crystal; space group; functional; result; experiment
Mg₂SBr₂; #164; r²SCAN+rVV10; "conduction-band density-of-states effective mass 1.1 m_e; CB effective density of states at 300 K 2.9e+19 cm⁻³; energy separation to the next conduction band 1.37 eV; valence-band hole effective mass 2.0 m_e; density of states effective mass of holes 4.6 m_e; effective DOS N_v (T = 300 K) 2.5e+20 cm⁻³"; -
Hf₃CAs; #63; r²SCAN; "spectral reflectance R(λ) at 450 nm 43 %; spectral reflectance R(λ) at 550 nm 49 %; spectral reflectance R(λ) at 633 nm 52 %; spectral reflectance R(λ) at 650 nm 52 %"; -
Mg2IrPd; P4/mmm; r²SCAN; "elastic stiffness constant C11 191 GPa; elastic stiffness constant C12 99.3 GPa; elastic stiffness constant C13 97.3 GPa; elastic stiffness constant C33 186 GPa; elastic stiffness constant C44 78.1 GPa; elastic stiffness constant C66 85.7 GPa"; -
Nb12WSn3; Pmmm; r²SCAN; "distance between nearest niobium atoms 2.48 Å; minimum niobium–tungsten bond distance d_min 2.87 Å; minimum niobium–tin bond distance d_min 2.94 Å"; -
Pt-Cu-Ga compound Pt₆CuGa; #123; r²SCAN; calculated band-gap energy (incl. SOC) 0.00 eV; -
barium yttrium copper oxide Ba₈Y₄Cu₁₂O₂₇; #12; r²SCAN; "spontaneous magnetization 0.003 T; spin polarization at the Fermi level -4 %"; -
C₁₂H₇Cl₂NO₆; #7; r²SCAN+rVV10; "average atomic basin volume of carbon from Bader analysis 8.9 Å³; average atomic basin volume of hydrogen from Bader analysis 3.8 Å³; average atomic basin volume of oxygen from Bader analysis 16.3 Å³; average atomic basin volume of nitrogen from Bader analysis 13.8 Å³; average atomic basin volume of chlorine from Bader analysis 28.7 Å³"; -
C₁₀H₈BrNO₂; #2; r²SCAN+rVV10 shifted to the HSE06 gap; "zero-frequency electronic refractive index 1.81; electronic contribution to the dielectric constant 3.29; refractive index at 589 nm 1.87; static electronic birefringence 0.413; birefringence value (Δn) at λ = 589 nm 0.480; Abbe coefficient 19"; -
Ca4BiS2; Cmcm; r²SCAN+rVV10; "S quadrupolar coupling magnitude 2.90 MHz; highest nuclear quadrupole resonance frequency of sulfur 1.47 MHz"; -
cobalt metastannate; #148; r²SCAN+U; V/N 11.4 Å3/atom; -
Lu3Pd2Ga9; Immm; r²SCAN; "Lu 5d electron count per atom (filled states) 2.2; DOS-weighted average of E − E_F over occupied Lu 5d states -3.35 eV; Lu 4f electron count per atom (filled states) 14; DOS-weighted average of E − E_F over occupied Lu 4f states -5.69 eV; Pd 4d electron count per atom (filled states) 9.2; DOS-weighted average of E − E_F over occupied Pd 4d states -4.14 eV"; -
SbI₃Cl₈; #2; r²SCAN+rVV10; E_f -0.60 eV atom⁻¹; -
FeSrO₂Cl; #12; r²SCAN+U shifted to the HSE06 gap; "zero-frequency electronic refractive index 1.85; electronic contribution to the dielectric constant 3.44; refractive index at 589 nm 1.91; static electronic birefringence 0.109; birefringence value (Δn) at λ = 589 nm 0.140; Abbe coefficient 22"; -
MgZn2-type Re₂Y; -; r²SCAN; E_f -0.23 eV atom⁻¹; formation enthalpy = -32.45 kcal/mol (298 K)
ordered KI₀.₂Br₀.₈; #139; r²SCAN+rVV10 shifted to the HSE06 gap; "zero-frequency electronic refractive index 1.64; electronic contribution to the dielectric constant 2.68; refractive index at 589 nm 1.66; static electronic birefringence 0.001; birefringence value (Δn) at λ = 589 nm 0.001; Abbe coefficient 35"; -
Ca3Fe2O7; Cmc21; r²SCAN+U; E_f -2.41 eV atom⁻¹; -
Hg₃Fr₂Ge₂S₈; #2; r²SCAN+rVV10; "average atomic basin volume of francium from Bader analysis 41.9 Å³; average atomic basin volume of mercury from Bader analysis 25.2 Å³; average atomic basin volume of germanium from Bader analysis 12.6 Å³; average atomic basin volume of sulfur from Bader analysis 30.0 Å³"; -
Y4CoBi; P21/c; r²SCAN; total spin magnetic moment with spin-orbit coupling 1.86 μB per formula unit; -
barium osmium oxide Ba₂OsO₆; #225; r²SCAN; effective mass of electrons 1.10 m_e; -
barium tantalum niobium oxide Ba₇Ta₂Nb₄O₂₁; #166; r²SCAN; net magnetic moment μ 0.02 Bohr magnetons per atom; -
Rb2BaNpO5; Immm; r²SCAN+U; "energy above hull (E_hull) 4 meV atom⁻¹; mass density 5.97 g/cc"; -
Mn-Rh-Ir compound MnRhIr₂; #139; r²SCAN; "bare intraband plasma frequency ħω_p 5.53 eV; smallest principal value of unscreened ħω_p 4.17 eV; localised surface plasmon Q factor (−ε_1/ε_2) for 633 nm light 0.39; solar absorptance of an opaque sample 28 %; daylight transmittance of a 10 nm film 11 %; width of the hyperbolic region 0.00 eV"; -
Tl2LaMnBr8; P-1; r²SCAN+U+rVV10; V/N 32.2 Å3/atom; -
Y-Ta-Ni-Sn compound YTaNi₂Sn₂; #31; r²SCAN; "conduction-band density-of-states effective mass 1.5 m_e; CB effective density of states at 300 K 4.6e+19 cm⁻³; energy separation to the next conduction band 0.00 eV; valence-band hole effective mass 0.97 m_e; density of states effective mass of holes 1.6 m_e; effective DOS N_v (T = 300 K) 5.1e+19 cm⁻³"; -